Within DFT-r2SCAN, migration of the Nb interstitial in MoSi2 [I4/mmm, No. 139] is found to have a magnetic moment of Nb (at the transition state) of 0 μB, a relaxation volume (at the transition state) of 32.1 Å³, a shortest Nb-Si distance (at the transition state) of 2.28 Å and a shortest Nb-Mo distance (at the transition state) of 2.51 Å.